Crystal  Symmetry  System  Functional  Calculated band gap Eg [eV]  experiment
BaMgP2  Pnma  -  r2SCAN+rVV10  0.42  -
Hf2NiGeTe5  P6_3/mmc, hexagonal  -  r2SCAN+rVV10  0.00  -
MgCO3·5H2O  P1, triclinic  -  HSE06  6.53  -
Cu5Si2S  P4_2/m, tetragonal  -  r²SCAN  0.00  -
KSrGeNbO6  P63/mmc  -  HSE06  3.48  -
ZrTi2Nb intermetallic  P2_1/m, monoclinic  -  r²SCAN  0.00  -
MoAgSi2  P4/nmm  no spin  r²SCAN  0.00  -
FrFe2Cl7  Cm  -  r2SCAN+U  2.77  -
TiGe3 (titanium germanide)  Cmcm, orthorhombic  -  r²SCAN  0.00  -
TiW5 intermetallic  P4/mmm, tetragonal  ISPIN = 1  r²SCAN  0.00  -
Au2ZnGeS4  I-4, tetragonal  -  HSE06  1.65  -
Ga3O4 (gallium oxide)  C2/m, monoclinic  -  r²SCAN  3.16  -
Mg22Si25 (magnesium silicide)  P-3, trigonal  ISPIN = 1  r²SCAN  0.00  -
Zr4Ta17Mn16 intermetallic  I4/mmm, tetragonal  -  r²SCAN  0.00  -
B-Ta2O5  C2/c, monoclinic  -  HSE06  4.77  Ta2O5 (phase not stated): band gap = 4.2 eV (300 K)
Be3P2 (beryllium phosphide)  P6_3/mmc, hexagonal  -  HSE06  1.89  -